Relaxed structures from a DFT study of B on N's site at the perfect screw dislocation in BN (F-43m)

They can include metastable forms and reference structures, such as a clean host or a free molecule. Learned potentials proposed many of the starting structures, and made any amorphous part.

The defect in the perfect supercell (B289N287, charge +1, net moment 1 μB), relaxed in r2SCAN:
576
Lattice="13.2641 -12.5055 0 13.2641 12.5055 0 0 0 10.2107" pbc="T T T"
B 14.743 -10.421 -0.001
N 10.317 -8.859 -0.001
N 14.74 -8.858 0
B 11.793 -8.336 -0.001
B 16.212 -8.339 0
N 7.369 -6.776 -0.001
N 11.791 -6.775 0
N 16.211 -6.775 0.001
B 8.843 -6.254 -0.001
B 13.264 -6.253 0
B 17.68 -6.257 0.003
N 8.843 -4.692 -0.001
N 13.264 -4.69 0
N 17.68 -4.691 0.003
B 5.897 -4.17 -0.001
B 10.316 -4.17 0
B 14.734 -4.169 0.002
B 19.144 -4.168 0.013
N 5.897 -2.607 -0.001
N 10.316 -2.607 0
N 14.733 -2.605 0.002
N 19.099 -2.599 0.036
N 23.602 -2.608 0.007
B 7.371 -2.087 -0.001
B 11.788 -2.086 0.001
B 16.198 -2.081 0.006
N 7.37 -0.524 0
N 11.788 -0.522 0.001
N 16.204 -0.519 0.003
N 20.608 -0.494 0.021
B 4.425 -0.002 -0.001
B 8.843 -0.004 0
B 13.259 0 0.001
B 17.672 0.008 0.009
B 22.106 0 0.001
N 4.424 1.562 0
N 8.843 1.56 0
N 13.261 1.564 0.001
N 17.68 1.566 0.002
B 5.896 2.079 0
B 10.316 2.079 0
B 14.733 2.086 0.001
B 19.153 2.091 0.004
B 23.584 2.087 -0.001
N 5.895 3.644 0
N 10.316 3.645 0
N 14.735 3.649 0
N 19.157 3.648 0
B 7.368 4.157 0.001
B 11.79 4.166 -0.001
B 16.209 4.171 0
B 20.632 4.17 0
N 7.367 5.727 0
N 16.211 5.732 -0.001
B 8.843 6.223 0.001
B 17.686 6.253 -0.001
N 8.845 7.82 0.005
B 20.517 -2.05 0.074
B 12.531 -10.42 1.275
N 12.529 -8.859 1.276
N 16.95 -8.859 1.276
B 9.58 -8.336 1.276
B 14.002 -8.338 1.276
N 9.58 -6.775 1.276
N 14.001 -6.775 1.277
N 18.422 -6.774 1.277
B 6.632 -6.253 1.276
B 11.054 -6.253 1.276
B 15.472 -6.254 1.278
N 6.633 -4.691 1.276
N 11.053 -4.691 1.276
N 15.471 -4.69 1.278
N 19.891 -4.687 1.279
B 8.107 -4.17 1.276
B 12.525 -4.169 1.277
B 16.937 -4.169 1.282
B 21.359 -4.168 1.29
N 3.688 -2.606 1.275
N 8.107 -2.608 1.276
N 12.525 -2.606 1.277
N 16.926 -2.603 1.289
N 21.363 -2.606 1.306
B 5.162 -2.086 1.276
B 9.579 -2.087 1.276
B 13.994 -2.083 1.278
B 18.381 -2.079 1.297
B 22.845 -2.077 1.279
N 0.742 -0.52 1.275
N 5.161 -0.523 1.276
N 9.579 -0.523 1.276
N 13.996 -0.52 1.278
N 18.407 -0.513 1.286
N 22.841 -0.522 1.273
B 2.217 0 1.275
B 6.634 -0.004 1.276
B 11.051 -0.002 1.277
B 15.465 0.004 1.279
B 19.878 0.021 1.291
B 24.322 0.003 1.274
N 2.214 1.563 1.276
N 6.633 1.561 1.276
N 11.052 1.562 1.276
N 15.47 1.565 1.278
N 19.888 1.574 1.283
N 24.319 1.563 1.274
B 3.687 2.082 1.276
B 8.106 2.079 1.277
B 12.524 2.084 1.277
B 16.942 2.09 1.278
B 21.368 2.089 1.277
N 8.106 3.645 1.276
N 12.525 3.648 1.276
N 16.945 3.649 1.277
N 21.369 3.647 1.276
B 5.158 4.165 1.277
B 9.579 4.16 1.277
B 13.999 4.169 1.276
B 18.419 4.172 1.277
N 9.578 5.731 1.276
N 14 5.733 1.275
N 18.422 5.732 1.276
B 6.627 6.249 1.28
B 11.056 6.251 1.275
B 15.475 6.254 1.275
N 11.054 7.816 1.275
N 15.476 7.816 1.275
B 12.533 8.338 1.275
B 16.952 8.337 1.275
N 12.534 9.902 1.276
B 14.011 10.423 1.275
N 25.056 -0.52 2.55
N 13.267 -10.942 2.551
B 14.742 -10.421 2.552
N 10.317 -8.859 2.552
N 14.74 -8.858 2.552
B 11.792 -8.337 2.552
B 16.212 -8.339 2.553
N 7.369 -6.775 2.552
N 11.791 -6.775 2.553
N 16.212 -6.774 2.553
B 8.843 -6.253 2.552
B 13.263 -6.254 2.553
B 17.682 -6.255 2.554
N 8.843 -4.692 2.552
N 13.262 -4.691 2.554
N 17.681 -4.688 2.555
B 5.897 -4.17 2.552
B 10.316 -4.17 2.553
B 14.732 -4.169 2.555
B 19.15 -4.168 2.558
N 5.898 -2.607 2.552
N 10.316 -2.607 2.553
N 14.729 -2.605 2.557
N 19.147 -2.601 2.563
N 23.579 -2.603 2.551
B 2.954 -2.084 2.551
B 7.371 -2.087 2.552
B 11.787 -2.085 2.553
B 16.193 -2.081 2.559
B 20.616 -2.074 2.568
N 2.952 -0.521 2.551
N 7.37 -0.523 2.552
N 11.788 -0.522 2.553
N 16.202 -0.517 2.557
N 20.625 -0.515 2.559
B 0.006 0.002 2.55
B 4.425 -0.002 2.552
B 8.843 -0.004 2.553
B 13.259 0.001 2.554
B 17.671 0.009 2.557
B 22.105 0.005 2.552
N 4.424 1.562 2.552
N 8.843 1.561 2.553
N 13.261 1.564 2.553
N 17.679 1.568 2.556
N 22.105 1.563 2.552
B 5.896 2.081 2.553
B 10.315 2.081 2.553
B 14.733 2.087 2.553
B 19.152 2.095 2.555
B 23.582 2.086 2.551
N 5.896 3.646 2.553
N 10.315 3.647 2.552
N 14.735 3.649 2.553
N 19.156 3.651 2.554
B 7.368 4.164 2.553
B 11.79 4.167 2.552
B 16.209 4.171 2.553
B 20.632 4.171 2.553
N 7.367 5.732 2.553
N 11.789 5.732 2.551
N 16.211 5.732 2.552
B 8.84 6.25 2.554
B 13.265 6.253 2.551
B 17.685 6.254 2.552
N 8.839 7.817 2.554
N 13.265 7.817 2.55
N 17.687 7.815 2.551
B 10.317 8.338 2.552
B 14.742 8.337 2.551
N 14.742 9.901 2.551
B 11.796 10.424 2.55
B 12.531 -10.42 3.827
N 12.529 -8.858 3.828
N 16.95 -8.858 3.829
B 9.581 -8.336 3.828
B 14.003 -8.337 3.829
N 9.58 -6.776 3.829
N 14.002 -6.774 3.829
N 18.422 -6.774 3.83
B 6.632 -6.253 3.829
B 11.054 -6.253 3.829
B 15.473 -6.254 3.829
N 6.633 -4.691 3.828
N 11.053 -4.691 3.829
N 15.473 -4.689 3.831
N 19.893 -4.688 3.832
B 8.107 -4.17 3.829
B 12.525 -4.169 3.83
B 16.942 -4.169 3.831
B 21.366 -4.171 3.832
N 3.689 -2.606 3.827
N 8.107 -2.608 3.829
N 12.524 -2.606 3.831
N 16.941 -2.603 3.834
N 21.366 -2.603 3.838
B 5.162 -2.086 3.828
B 9.579 -2.087 3.829
B 13.993 -2.083 3.831
B 18.406 -2.079 3.828
B 22.848 -2.079 3.828
N 0.741 -0.52 3.826
N 5.161 -0.522 3.828
N 9.579 -0.523 3.829
N 13.996 -0.52 3.831
N 18.415 -0.516 3.833
N 22.843 -0.519 3.827
B 2.216 0 3.827
B 6.634 -0.003 3.828
B 11.051 -0.002 3.829
B 15.465 0.004 3.83
B 19.886 0.012 3.825
B 24.323 0.003 3.826
N 2.214 1.563 3.828
N 6.633 1.561 3.829
N 11.052 1.562 3.829
N 15.47 1.566 3.831
N 19.892 1.567 3.831
N 24.319 1.563 3.827
B 3.687 2.083 3.828
B 8.106 2.08 3.829
B 12.524 2.084 3.829
B 16.941 2.09 3.829
B 21.369 2.088 3.828
N 8.106 3.646 3.829
N 12.525 3.648 3.828
N 16.945 3.65 3.83
N 21.369 3.647 3.829
B 5.158 4.165 3.829
B 9.579 4.165 3.828
B 13.999 4.169 3.828
B 18.419 4.173 3.829
N 9.578 5.732 3.828
N 14 5.732 3.827
N 18.422 5.732 3.829
B 6.629 6.249 3.829
B 11.054 6.252 3.827
B 15.475 6.254 3.828
N 11.052 7.818 3.827
N 15.477 7.816 3.827
B 12.531 8.338 3.826
B 16.952 8.337 3.827
N 12.53 9.901 3.825
B 14.008 10.423 3.825
N 13.268 -10.941 5.103
B 14.742 -10.421 5.104
N 10.318 -8.859 5.104
N 14.74 -8.858 5.105
B 11.793 -8.336 5.104
B 16.213 -8.338 5.105
N 7.369 -6.776 5.105
N 11.791 -6.775 5.105
N 16.212 -6.773 5.106
B 8.843 -6.254 5.105
B 13.264 -6.253 5.105
B 17.683 -6.256 5.105
N 8.843 -4.692 5.105
N 13.264 -4.69 5.106
N 17.684 -4.688 5.107
B 5.897 -4.17 5.104
B 10.316 -4.17 5.105
B 14.735 -4.168 5.106
B 19.153 -4.174 5.104
N 5.898 -2.607 5.104
N 10.316 -2.607 5.106
N 14.735 -2.604 5.108
N 19.154 -2.601 5.109
N 23.582 -2.603 5.101
B 2.955 -2.084 5.102
B 7.371 -2.087 5.105
B 11.787 -2.085 5.106
B 16.2 -2.08 5.104
B 20.617 -2.071 5.078
N 2.953 -0.521 5.103
N 7.37 -0.523 5.105
N 11.788 -0.522 5.106
N 16.206 -0.518 5.107
N 20.629 -0.518 5.107
N 25.059 -0.52 5.101
B 0.008 0.002 5.102
B 4.426 -0.002 5.104
B 8.843 -0.004 5.105
B 13.259 0.001 5.106
B 17.671 0.009 5.101
B 22.113 0.007 5.101
N 4.424 1.562 5.104
N 8.843 1.561 5.105
N 13.261 1.564 5.106
N 17.681 1.566 5.107
N 22.107 1.563 5.104
B 5.897 2.08 5.105
B 10.316 2.08 5.104
B 14.733 2.087 5.106
B 19.152 2.091 5.102
B 23.585 2.087 5.103
N 5.896 3.646 5.105
N 10.316 3.645 5.104
N 14.735 3.649 5.105
N 19.157 3.648 5.106
B 7.368 4.162 5.104
B 11.79 4.166 5.104
B 16.209 4.171 5.105
B 20.633 4.17 5.105
N 7.368 5.73 5.105
N 11.79 5.731 5.103
N 16.211 5.732 5.105
B 8.842 6.247 5.103
B 13.266 6.252 5.103
B 17.685 6.254 5.105
N 8.84 7.818 5.107
N 13.267 7.816 5.101
N 17.687 7.815 5.104
B 10.32 8.337 5.103
B 14.743 8.337 5.102
N 14.746 9.901 5.1
B 11.802 10.424 5.099
B 12.534 -10.418 6.38
N 12.53 -8.857 6.381
N 16.951 -8.859 6.381
B 9.581 -8.336 6.381
B 14.004 -8.336 6.381
N 9.58 -6.776 6.381
N 14.003 -6.773 6.382
N 18.422 -6.775 6.382
B 6.632 -6.253 6.381
B 11.054 -6.253 6.381
B 15.474 -6.253 6.382
N 6.633 -4.692 6.381
N 11.054 -4.691 6.382
N 15.476 -4.688 6.383
N 19.895 -4.691 6.383
B 8.107 -4.17 6.381
B 12.526 -4.169 6.382
B 16.945 -4.171 6.382
B 21.365 -4.185 6.38
N 3.689 -2.606 6.38
N 8.107 -2.608 6.381
N 12.526 -2.606 6.383
N 16.946 -2.603 6.385
N 21.374 -2.605 6.402
B 5.162 -2.086 6.38
B 9.579 -2.087 6.382
B 13.996 -2.083 6.383
B 18.394 -2.071 6.358
B 22.871 -2.073 6.377
N 0.746 -0.519 6.377
N 5.161 -0.523 6.38
N 9.579 -0.523 6.382
N 13.998 -0.52 6.383
N 18.418 -0.518 6.383
N 22.849 -0.519 6.378
B 2.218 0.001 6.379
B 6.634 -0.004 6.381
B 11.051 -0.002 6.382
B 15.467 0.004 6.383
B 19.876 0.022 6.355
B 24.331 0.006 6.377
N 2.215 1.564 6.38
N 6.633 1.56 6.381
N 11.052 1.562 6.382
N 15.471 1.565 6.383
N 19.894 1.563 6.383
N 24.322 1.565 6.38
B 3.688 2.082 6.381
B 8.106 2.078 6.381
B 12.524 2.084 6.382
B 16.942 2.089 6.383
B 21.373 2.088 6.38
N 8.106 3.643 6.38
N 12.525 3.648 6.381
N 16.946 3.648 6.382
N 21.37 3.645 6.381
B 5.158 4.163 6.381
B 9.581 4.158 6.378
B 13.999 4.169 6.381
B 18.42 4.171 6.382
N 9.581 5.724 6.377
N 14 5.732 6.38
N 18.422 5.731 6.381
B 6.629 6.242 6.379
B 11.058 6.248 6.378
B 15.475 6.254 6.38
N 11.057 7.814 6.377
N 15.477 7.816 6.38
B 12.538 8.337 6.376
B 16.952 8.337 6.38
N 12.548 9.902 6.369
B 14.017 10.423 6.374
B 20.516 -2 7.46
N 23.639 -2.601 7.624
B 8.848 6.221 7.647
N 8.848 7.796 7.646
B 11.83 10.425 7.637
N 13.271 -10.939 7.656
B 14.744 -10.42 7.657
N 10.318 -8.858 7.657
N 14.741 -8.857 7.657
B 11.794 -8.335 7.657
B 16.213 -8.339 7.657
N 7.369 -6.776 7.657
N 11.792 -6.774 7.658
N 16.213 -6.773 7.658
B 8.843 -6.254 7.658
B 13.265 -6.253 7.658
B 17.683 -6.258 7.658
N 8.843 -4.692 7.658
N 13.265 -4.689 7.659
N 17.687 -4.687 7.659
B 5.897 -4.17 7.657
B 10.316 -4.17 7.658
B 14.735 -4.168 7.659
B 19.157 -4.185 7.655
N 5.897 -2.607 7.657
N 10.316 -2.607 7.658
N 14.736 -2.604 7.659
N 19.171 -2.605 7.675
B 2.955 -2.084 7.656
B 7.37 -2.087 7.657
B 11.788 -2.085 7.659
B 16.202 -2.08 7.662
N 2.953 -0.521 7.656
N 7.37 -0.524 7.657
N 11.789 -0.522 7.659
N 16.208 -0.519 7.66
N 20.639 -0.532 7.673
N 25.07 -0.516 7.651
B 0.014 0.005 7.654
B 4.425 -0.002 7.657
B 8.843 -0.004 7.658
B 13.26 0.001 7.659
B 17.673 0.007 7.664
B 22.13 0.007 7.655
N 4.424 1.561 7.657
N 8.843 1.56 7.658
N 13.261 1.564 7.659
N 17.682 1.564 7.66
N 22.107 1.561 7.656
B 5.896 2.078 7.657
B 10.316 2.079 7.658
B 14.733 2.086 7.659
B 19.153 2.088 7.661
B 23.587 2.089 7.656
N 5.895 3.643 7.658
N 10.316 3.644 7.657
N 14.735 3.648 7.658
N 19.158 3.646 7.658
B 7.368 4.156 7.656
B 11.79 4.166 7.657
B 16.209 4.17 7.658
B 20.633 4.169 7.658
N 7.368 5.724 7.657
N 11.79 5.731 7.657
N 16.211 5.732 7.657
B 13.267 6.253 7.656
B 17.686 6.253 7.657
N 13.267 7.817 7.655
N 17.687 7.815 7.657
B 10.336 8.335 7.651
B 14.744 8.338 7.655
N 14.746 9.901 7.655
B 12.536 -10.415 8.933
N 12.531 -8.856 8.934
N 16.95 -8.86 8.934
B 9.581 -8.337 8.934
B 14.004 -8.336 8.934
N 9.58 -6.776 8.934
N 14.003 -6.773 8.934
N 18.418 -6.781 8.935
B 6.632 -6.253 8.934
B 11.054 -6.253 8.934
B 15.474 -6.253 8.935
N 6.633 -4.692 8.934
N 11.054 -4.691 8.934
N 15.475 -4.689 8.935
N 19.885 -4.705 8.934
B 21.361 -4.323 8.91
B 8.107 -4.17 8.934
B 12.526 -4.169 8.935
B 16.943 -4.168 8.938
N 3.688 -2.606 8.933
N 8.107 -2.608 8.934
N 12.526 -2.606 8.935
N 16.943 -2.603 8.936
B 5.162 -2.086 8.933
B 9.579 -2.087 8.934
B 13.995 -2.083 8.936
B 22.967 -2.056 8.871
N 0.744 -0.519 8.932
N 5.161 -0.523 8.934
N 9.579 -0.523 8.934
N 13.998 -0.52 8.935
N 18.414 -0.518 8.94
N 22.868 -0.499 8.924
B 2.218 0.001 8.933
B 6.634 -0.004 8.934
B 11.052 -0.002 8.935
B 15.467 0.003 8.937
B 24.341 0.017 8.93
N 2.215 1.563 8.933
N 6.633 1.56 8.934
N 11.052 1.562 8.934
N 15.471 1.565 8.936
N 19.892 1.563 8.934
N 24.326 1.571 8.932
B 3.687 2.081 8.934
B 8.106 2.077 8.934
B 12.525 2.083 8.935
B 16.942 2.088 8.937
B 21.37 2.085 8.935
N 8.106 3.643 8.934
N 12.525 3.648 8.934
N 16.946 3.648 8.935
N 21.369 3.645 8.934
B 5.156 4.159 8.934
B 9.581 4.157 8.934
B 13.999 4.169 8.934
B 18.42 4.171 8.935
N 9.579 5.727 8.933
N 14 5.733 8.933
N 18.422 5.731 8.934
B 6.621 6.223 8.935
B 11.058 6.249 8.932
B 15.476 6.254 8.933
N 11.056 7.817 8.931
N 15.476 7.816 8.933
B 12.537 8.338 8.931
B 16.952 8.337 8.933
N 12.541 9.903 8.93
B 14.015 10.423 8.931
B 18.401 -2.073 8.957
B 19.879 0.008 8.955
B 21.485 -2.618 9.145
N 13.269 -10.94 10.209
B 2.954 -2.084 10.209
N 2.952 -0.521 10.21
N 25.063 -0.517 10.208
B 0.011 0.004 10.209
N 22.106 1.562 10.21
N 11.789 5.732 10.209
B 13.266 6.253 10.209
N 13.266 7.817 10.209
N 17.687 7.815 10.21
B 10.332 8.336 10.209
B 14.743 8.338 10.209
N 14.744 9.901 10.209
B 11.817 10.429 10.209
